{"formula": "CoTi4", "sg": "I4/m", "case": "(100) facet, 10.5 Å film", "xc": "DFT-LDA", "WF [eV]": 3.63}